When the (010) surface of CsOsNO3 [Pnma] (10.9 Å film) is calculated with r²SCAN+D3(BJ)-ATM, the EA is 4.00 eV.